Computed values

Calculations on the (010) face of orthorhombic cesium thallium antimonide Cs2TlSb (Imm2, no. 44) (t_film = 9.4 Å) with HSE06 yield an E_vac − E_CBM of 1.8 eV.
With HSE06, we obtain for the (110) face of tetragonal Sr5AgZn4 intermetallic (P4/mmm, no. 123) (t_film = 5.4 Å) (remark: doubtful: it includes the strain energy of another functional's geometry) a surface energy per unit area of 0.5 J/m2.
With HSE06, we obtain for the (110) face of tetragonal hafnium aluminum carbide HfAlC2 (P4/mmm, no. 123) (t_film = 13.5 Å) a theoretical band gap Eg of 0.0 eV.
With PBEsol, we obtain for K3Cd3OCl8 (P1) (far pair) a net spin magnetization integrated over the cell of 2 μB and a largest atomic spin magnetic moment of 0.751 μB.
With GW (G0W0 from r2SCAN), we obtain for a freestanding sheet of monoclinic ordered GeS0.25Se0.5Te0.25 (Pm, no. 6) (2 layers thick) a theoretical lowest direct band-gap energy E_dir of 1.875 eV.
With PBEsol, we obtain for Fe_Al (11-fold site) in trigonal Cu2Al3 intermetallic (P-3m1, no. 164) (1 out of 18) (remark: doubtful) a substitution energy of 0.1 eV.
Calculations on As substituting for Co in Co2HfSi2 (I4/mmm) (1 in 10) with PET-OMat-S (machine-learned potential) yield a substitution energy of 3.2 eV.
With r2SCAN+D3(BJ)-ATM, we obtain for the (10-10) face of trigonal Mg3RhCu2 intermetallic (P-3m1, no. 164) (t_film = 3.8 Å) a N(E) within ~0.2 eV of EF of 0.492 states/eV per atom.